Within DFT (r2SCAN), cubic Co2HfGa [Fm-3m] is found to have an interband ε_2 at 3 eV of 15 and an interband ε_2 at 5 eV of 14.
Within DFT (r2SCAN), tetragonal NbPdGa [I4mm] is found to have an absolute value of the nuclear quadrupole coupling constant of palladium of 7.30 MHz, a frequency of the uppermost Pd NQR line of 2.19 MHz, a gallium electric field gradient (V_zz) of -3.80 ×10²¹ V/m², a gallium electric field gradient (EFG) asymmetry parameter of 0.00, an absolute value of the nuclear quadrupole coupling constant of gallium of 15.7 MHz and a frequency of the uppermost Ga NQR line of 7.85 MHz.
rhombohedral Ba2BiSbO6 was studied in DFT (r2SCAN), where its ⟨V_Bader⟩(Ba) equals 23.3 Å^3, its ⟨V_Bader⟩(Bi) equals 16.3 Å^3, its ⟨V_Bader⟩(Sb) equals 9.0 Å^3 and its ⟨V_Bader⟩(O) equals 14.2 Å^3.
Within r²SCAN+U, monoclinic CsPuO4 [P21/c] is found to have a NN Pu–O separation of 1.81 Å and a NN Cs–O separation of 3.02 Å.
Within r²SCAN+rVV10, tetragonal CaZrSb [P4/nmm] is found to have a D(E_F) of 0.27 per eV per atom.
Within r²SCAN+rVV10, CsDyGeBr6 [P312] is found to have a valence-band separation E_v1 − E_v2 of 0.92 eV.
orthorhombic Cs2CoMnS4 [Fddd] was studied in hybrid DFT (HSE06), where its theoretical smallest direct gap equals 1.05 eV.
Ce2Ir3Cu [R-3m] was studied in DFT (r2SCAN), where its unscreened Drude plasma frequency ħω_p equals 2.41 eV, its lowest bulk plasmon energy equals 13.27 eV, its localized surface plasmon resonance quality factor −ε_1/ε_2 at 633 nm equals 0.04, its solar absorptance of an opaque sample equals 36 %, its visible light transmittance of a 10 nm film equals 14 % and its bandwidth of hyperbolic dispersion equals 0.00 eV.
orthorhombic ordered Ba0.5Ca0.5ZrO3 [Imm2] was studied in DFT (r2SCAN), where its absolute value of the nuclear quadrupole coupling constant of calcium equals 1.10 MHz, its frequency of the uppermost Ca NQR line equals 0.234 MHz, its zirconium electric field gradient (V_zz) equals -1.05 ×10²¹ V/m², its zirconium electric field gradient (EFG) asymmetry parameter equals 0.39, its absolute value of the nuclear quadrupole coupling constant of zirconium equals 4.48 MHz and its frequency of the uppermost Zr NQR line equals 1.31 MHz.
orthorhombic La3Cu2Au3 [Cmcm] was studied in DFT (r2SCAN), where its D(E_F) equals 0.72 per eV per atom.
MnFeCo14 [Cmmm] was studied in DFT (r2SCAN), where its PDOS(E_F) of manganese 3d orbitals per eV per atom of Mn equals 0.33, its PDOS(E_F) of iron 3d orbitals per eV per atom of Fe equals 0.44 and its PDOS(E_F) of cobalt 3d orbitals per eV per atom of Co equals 0.77.
Within DFT (r2SCAN), monoclinic BaCu3Ga2 [C2/m] is found to have a PDOS(E_F) of barium 5d orbitals per eV per atom of Ba of 0.68, a PDOS(E_F) of copper 3d orbitals per eV per atom of Cu of 0.12, a PDOS(E_F) of gallium 4s orbitals per eV per atom of Ga of 0.064 and a PDOS(E_F) of gallium 4p orbitals per eV per atom of Ga of 0.68.